Calculated properties

Calculations on polar orthorhombic (Pca21) ZrO2 with Si on 6.25% of the cation sites, with the dopants filling adjacent cation planes in turn, normal to the polar phase's b axis (stress-free, Zr30Si2O64 cell, single domain, axis 1 the long one and 3 along the polarization as counted from fluorite) with LDA (remark: not checked against measurements) yield a C11 of 343 GPa, a C22 of 376 GPa, a C33 of 365 GPa, a C23 of 135 GPa, a C13 of 119 GPa and a C12 of 148 GPa.

Calculations on Sr-substituted polar orthorhombic ZrO2 with Sr on 6.25% of cation sites and 3.12% of the O sites vacant to compensate it (coherently strained (001) film, -2% biaxial, disorder represented by one Zr30Sr2O62 quasirandom cell, single ferroelectric domain, 1-axis long, 3-axis parallel to the fluorite-referenced polarization) with GGA-PBEsol (remark: not checked against measurements) yield a C11 of 373 GPa, a C22 of 320 GPa, a C33 of 356 GPa, a C23 of 126 GPa, a C13 of 130 GPa and a C12 of 171 GPa.

Calculations on Mg-substituted polar orthorhombic HfO2 with Mg on 3.12% of cation sites and 1.56% of the O sites vacant to compensate it (coherently strained (001) film, +3% biaxial, disorder represented by one Hf31MgO63 quasirandom cell, single ferroelectric domain, 1-axis long, 3-axis parallel to the fluorite-referenced polarization) with GGA-PBEsol (remark: not checked against measurements) yield a C11 of 149 GPa, a C22 of 329 GPa, a C33 of 327 GPa, a C23 of 93 GPa, a C13 of 40 GPa and a C12 of 25 GPa.

With HSE, we obtain for wurtzite Zn0.67Mg0.33O with substitutional Li on 8.33% of cations, charge-compensated by O vacancies on 4.17% of the O sublattice (single-domain, fully relaxed Zn28Mg16Li4O46 supercell, one special quasi-random structure) (remark: not checked against measurements) a C11 of 180 GPa, a C12 of 97 GPa, a C13 of 85 GPa, a C33 of 166 GPa and a C44 of 42 GPa.

With HSE, we obtain for wurtzite GaN alloyed with Sc at 33.3% of cation sites, with Sc filling contiguous (0001) planes in turn (relaxed lattice, Ga32Sc16N48 simulation cell, single ferroelectric domain) (remark: not checked against measurements) a C11 of 298 GPa, a C12 of 123 GPa, a C13 of 113 GPa, a C33 of 291 GPa and a C44 of 64 GPa.

Calculations on wurtzite GaN co-doped with Zn on 4.17% of cation sites and O on 4.17% of anion sites (single-domain, fully relaxed Ga46Zn2N46O2 supercell, one special quasi-random structure) with r²SCAN (remark: not checked against measurements) yield a C11 of 351 GPa, a C12 of 131 GPa, a C13 of 95 GPa, a C33 of 388 GPa and a C44 of 94 GPa.

With r2SCAN+rVV10, we obtain for Lu-substituted polar orthorhombic ZrO2 with Lu on 6.25% of cation sites and 1.56% of the O sites vacant to compensate it (coherently strained (001) film, -2% biaxial, disorder represented by one Zr30Lu2O63 quasirandom cell, single ferroelectric domain, 1-axis long, 3-axis parallel to the fluorite-referenced polarization) (remark: not checked against measurements) a C11 of 423 GPa, a C22 of 384 GPa, a C33 of 406 GPa, a C23 of 146 GPa, a C13 of 138 GPa and a C12 of 197 GPa.

With r²SCAN, we obtain for wurtzite AlN with Ga on 50% of the cation sites (stress-free, one quasi-random Al24Ga24N48 cell, single domain) (remark: not checked against measurements) a C11 of 383 GPa, a C12 of 135 GPa, a C13 of 99 GPa, a C33 of 401 GPa and a C44 of 108 GPa.

With r²SCAN, we obtain for ZrO2 (polar orthorhombic, No. 29) doped with Sc and Ta on 6.25% and 6.25% of the cation sites respectively (no applied stress, random alloy modelled by one Zr28Sc2Ta2O64 SQS, single-domain, axis convention: 1 the longest axis, 3 parallel to P on the fluorite-referenced branch) (remark: not checked against measurements) a C11 of 343 GPa, a C22 of 385 GPa, a C33 of 378 GPa, a C23 of 124 GPa, a C13 of 97 GPa and a C12 of 131 GPa.

With HSE, we obtain for (Zn, Mo)-codoped w-GaN with Zn on 25% and Mo on 8.33% of cation sites (single-domain, fully relaxed Ga32Zn12Mo4N48 supercell, one special quasi-random structure) (remark: not checked against measurements) a C11 of 283 GPa, a C12 of 112 GPa, a C13 of 90 GPa, a C33 of 312 GPa and a C44 of 77 GPa.

Calculations on wurtzite GaN with 16.7% Y on the cation sublattice (single-domain, fully relaxed Ga40Y8N48 supercell, one special quasi-random structure) with r²SCAN (remark: not checked against measurements) yield a C11 of 286 GPa, a C12 of 130 GPa, a C13 of 111 GPa, a C33 of 281 GPa and a C44 of 77 GPa.

With r2SCAN+rVV10, we obtain for wurtzite Al0.75Sc0.25N with Ca on 4.17% of the cation sites and Zr on 4.17% of the cation sites (stress-free, one quasi-random Al32Sc12Zr2Ca2N48 cell, single domain) (remark: not checked against measurements) a C11 of 298 GPa, a C12 of 148 GPa, a C13 of 129 GPa, a C33 of 226 GPa and a C44 of 96 GPa.